Relaxed structures from a DFT study of the aqueous cleavage of the Si-O bond of SiF3-OZr(OH)3 (a cluster model of a silicate of Zr) by F⁻; 3 further explicit waters

They can include metastable forms and fragments. Learned potentials proposed many of the starting structures.

The reactants' complex (4 F, 9 H, 7 O, 1 Si and 1 Zr atoms, charge -1, singlet), relaxed in B3LYP-D4 in a continuum of water:
22
pbc="F F F"
O 2.063 -2.307 0.548
Zr 0.556 -1.208 -0.208
O 0.127 -2.208 -1.904
O -0.958 -1.819 0.933
O 1.86 0.141 -1.213
Si 1.889 1.502 -1.976
F 1.036 1.538 -3.329
F 3.362 1.925 -2.438
F 1.371 2.759 -1.132
F -1.236 1.814 1.296
O -2.686 -0.096 2.343
O 0.829 0.364 1.506
O -0.953 0.503 -0.875
H 2.104 -2.693 1.433
H -0.674 -2.727 -2.062
H -1.626 -1.308 1.438
H -1.801 0.16 -1.195
H -2.207 0.692 1.969
H 1.635 0.899 1.449
H 0.057 1.017 1.528
H -1.167 1.097 -0.09
H -3.583 -0.044 1.981

The products' complex (4 F, 9 H, 7 O, 1 Si and 1 Zr atoms, charge -1, singlet), relaxed in B3LYP-D4 in a continuum of water:
22
pbc="F F F"
O 1.206 3.193 0.222
Zr 1.262 1.222 0.644
O 0.989 1.343 2.639
O -1.088 1.172 0.696
O 0.837 0.608 -1.309
Si -1.906 -2.001 -1.219
F -2.641 -2.065 0.244
F -2.856 -2.14 -2.544
F -2.233 -0.299 -1.236
F -1.699 -3.672 -1.188
O -0.28 -1.754 -1.326
O 1.017 -1.108 0.993
O 3.255 0.918 0.634
H 1.522 3.597 -0.598
H 0.292 1.087 3.256
H -1.53 0.967 1.533
H 3.798 0.769 -0.152
H -1.556 0.661 -0.004
H 0.555 -1.575 0.258
H 0.556 -1.361 1.809
H 0.442 1.247 -1.92
H 0.057 -0.81 -1.434

An intermediate (4 F, 9 H, 7 O, 1 Si and 1 Zr atoms, charge -1, singlet), relaxed in B3LYP-D4 in a continuum of water:
22
pbc="F F F"
O 2.533 0.568 1.531
Zr 0.908 0.833 0.371
O 1.611 2.441 -0.626
O -0.37 1.706 1.713
O 0.044 -0.99 0.573
Si -0.64 -2.323 -0.031
F 0.79 -2.76 -0.924
F -1.451 -2.32 -1.456
F -0.535 -3.762 0.745
F -2.142 -2.044 0.768
O -2.761 0.685 0.735
O 1.849 -0.348 -1.433
O -0.869 1.014 -1.21
H 2.651 -0.142 2.177
H 1.562 2.741 -1.543
H -0.354 2.656 1.895
H -1.71 0.919 -0.693
H -2.63 -0.28 0.828
H 1.669 -1.312 -1.356
H 2.786 -0.24 -1.654
H -0.925 1.875 -1.654
H -2.013 1.082 1.244

An intermediate (4 F, 9 H, 7 O, 1 Si and 1 Zr atoms, charge -1, singlet), relaxed in B3LYP-D4 in a continuum of water:
22
pbc="F F F"
O 1.289 -0.971 -1.311
Zr -0.736 0.174 -1.447
O -2.312 1.406 -1.314
O -1.717 -1.492 -1.946
O -0.712 -0.557 0.644
Si 0.26 -0.628 2.206
F -0.192 -2.269 2.309
F 1.654 -1.074 1.274
F -1.126 -0.173 3.087
F 1.166 -0.779 3.634
O 0.732 1.055 1.991
O -0.006 0.763 -3.222
O 0.513 1.765 -0.421
H 2.052 -0.602 -1.781
H -2.299 2.358 -1.144
H -1.836 -2.37 -1.563
H 1.386 1.939 -0.806
H 1.556 -1.068 -0.362
H 0.854 0.591 -3.628
H 0.189 1.645 2.532
H -1.375 -1.263 0.689
H 0.658 1.548 0.577

An intermediate (4 F, 9 H, 7 O, 1 Si and 1 Zr atoms, charge -1, singlet), relaxed in B3LYP-D4 in a continuum of water:
22
pbc="F F F"
O 1.011 0.774 1.481
Zr -0.721 -0.637 0.816
O 0.869 -2.061 1.526
O -1.527 -0.46 2.625
O -1.321 1.026 -0.11
Si -0.861 2.125 -1.232
F -1.433 3.663 -1.129
F 0.489 2.67 -0.254
F -2.141 1.768 -2.309
F 2.63 -2.106 -0.16
O 0.281 1.646 -2.373
O -1.944 -2.041 0.106
O 0.638 -0.85 -1.025
H -0.119 1.345 -3.203
H 0.568 -2.95 1.772
H -1.309 0.04 3.422
H 1.525 -1.299 -0.833
H 1.919 0.435 1.463
H 1.677 -2.165 0.873
H -2.009 -2.438 -0.773
H 0.785 -0.058 -1.583
H 0.991 1.573 0.898

An intermediate (4 F, 9 H, 7 O, 1 Si and 1 Zr atoms, charge -1, singlet), relaxed in B3LYP-D4 in a continuum of water:
22
pbc="F F F"
O 0.535 1.63 0.311
Zr 1.035 -0.399 -0.667
O 1.357 -1.845 -2.038
O 2.824 -0.417 0.255
O -0.192 -1.117 0.618
Si -1.6 -0.929 1.62
F -3.018 -0.692 2.568
F -0.805 -1.598 2.983
F -2.176 -2.485 1.186
F -2.518 -0.275 0.239
O -1.072 0.723 2.047
O -0.942 0.183 -1.747
O 1.761 1.152 -2.258
H -0.129 1.377 1.061
H 0.696 -2.4 -2.472
H 2.993 -0.344 1.204
H 1.982 2.051 -1.964
H 1.276 2.093 0.729
H -1.801 1.273 2.364
H -1.662 0.081 -1.067
H 2.486 0.872 -2.842
H -1.03 1.067 -2.133

An intermediate (4 F, 9 H, 7 O, 1 Si and 1 Zr atoms, charge -1, singlet), relaxed in B3LYP-D4 in a continuum of water:
22
pbc="F F F"
O -1.581 1.129 -0.207
Zr -0.553 -1.032 -0.315
O 0.212 -2.888 -0.583
O 0.712 0.057 -1.597
O 0.492 -0.377 1.199
Si 1.428 0.859 1.893
F 0.798 0.699 3.451
F 0.215 2.055 1.486
F 2.723 -0.194 2.21
F 2.414 2.166 2.372
O 2.196 1.181 0.138
O -2.335 -1.622 0.469
O -1.789 -1.085 -2.323
H -2.466 1.122 0.19
H 1.156 -3.101 -0.606
H 0.409 0.579 -2.352
H -1.312 -1.108 -3.168
H -1.003 1.608 0.437
H 1.629 0.8 -0.636
H -3.211 -1.222 0.387
H -2.502 -1.74 -2.396
H 2.368 2.117 -0.048

An intermediate (4 F, 9 H, 7 O, 1 Si and 1 Zr atoms, charge -1, singlet), relaxed in B3LYP-D4 in a continuum of water:
22
pbc="F F F"
O 0.432 -1.966 0.92
Zr 1.018 -0.853 -0.666
O 2.463 0.266 0.275
O 2.145 -2.232 -1.603
O -0.594 0.703 0.27
Si -2.007 0.711 1.157
F -2.088 0.038 2.643
F -3.381 1.342 0.54
F -2.444 -0.801 0.49
F -1.632 2.202 1.848
O 1.237 2.656 0.415
O -0.986 -1.749 -1.523
O 0.829 0.403 -2.244
H -0.435 -2.12 1.317
H 2.833 -0.026 1.12
H 2.361 -3.097 -1.229
H 0.08 0.939 -2.535
H 1.851 1.873 0.429
H -1.251 -1.383 -2.382
H -1.703 -1.511 -0.895
H -0.053 1.536 0.367
H 1.324 3.07 1.287

An intermediate (4 F, 9 H, 7 O, 1 Si and 1 Zr atoms, charge -1, singlet), relaxed in B3LYP-D4 in a continuum of water:
22
pbc="F F F"
O -1.433 0.051 1.337
Zr 0.158 -1.27 0.427
O -0.404 -2.8 1.574
O -0.98 -1.593 -1.179
O 0.606 0.804 -0.643
Si -0.246 1.643 -1.854
F -1.633 1.584 -0.866
F -0.315 3.276 -1.803
F 1.172 1.749 -2.786
F -0.376 1.098 3.327
O -1.058 0.776 -3.017
O 1.31 -0.155 2.043
O 1.945 -1.915 -0.176
H -1.707 0.726 0.681
H -1.253 -2.931 2.018
H -1.166 -1.03 -1.949
H 2.85 -1.667 0.056
H -1.121 0.547 2.176
H 1.922 -0.681 2.58
H 0.71 0.39 2.679
H 1.563 0.803 -0.807
H -0.541 0.596 -3.816

An intermediate (4 F, 9 H, 7 O, 1 Si and 1 Zr atoms, charge -1, singlet), relaxed in B3LYP-D4 in a continuum of water:
22
pbc="F F F"
O 0.674 3.229 -1.032
Zr 0.516 1.274 -0.592
O -1.491 1.039 -1.094
O 0.287 1.525 1.418
O 0.259 -0.952 -0.058
Si -0.844 -2.02 0.838
F -0.828 -3.1 -0.467
F -2.044 -2.921 1.608
F 0.4 -2.848 1.61
F -0.913 -0.861 2.082
O -2.272 -1.104 -0.022
O 1.358 0.515 -2.28
O 2.742 1.067 0.118
H 0.421 3.982 -0.48
H -2.103 1.788 -1.045
H -0.059 0.753 1.899
H 3.368 0.53 -0.394
H -3.054 -0.967 0.535
H 2.034 -0.152 -2.454
H 0.675 -1.447 -0.779
H 2.9 0.86 1.053
H -2.025 -0.193 -0.464

An intermediate (4 F, 9 H, 7 O, 1 Si and 1 Zr atoms, charge -1, singlet), relaxed in B3LYP-D4 in a continuum of water:
22
pbc="F F F"
O -1.716 -1.65 -1.78
Zr -1.457 -0.341 -0.263
O -0.683 0.406 1.572
O -3.309 -0.565 0.519
O 0.74 -0.114 -0.845
Si 2.05 1.083 -0.685
F 2.423 1.046 -2.327
F 3.236 2.237 -0.354
F 3.138 -0.176 -0.362
F 0.902 2.32 -0.934
O 1.64 1.139 1.152
O -0.597 -2.31 0.73
O -1.713 1.436 -1.167
H 0.644 0.84 1.404
H -0.782 -0.077 2.404
H -3.623 -0.152 1.335
H -0.898 1.961 -1.267
H 1.819 1.996 1.568
H -0.483 -2.342 1.694
H -1.466 -2.577 -1.886
H 1.116 -0.997 -0.98
H -0.979 -3.164 0.473

A reactant or product on its own (3 F, 3 H, 4 O, 1 Si and 1 Zr atoms, singlet), relaxed in B3LYP-D4 in a continuum of water:
12
pbc="F F F"
O -0.303 1.54 -2.015
Zr -0.789 0.687 -0.309
O -1.14 2.047 1.068
O -2.361 -0.472 -0.546
O 0.768 -0.471 0.3
Si 1.858 -1.507 0.729
F 2.17 -2.601 -0.387
F 3.264 -0.834 1.065
F 1.464 -2.335 2.033
H -0.682 1.417 -2.898
H -1.049 3.01 1.025
H -3.201 -0.481 -0.064
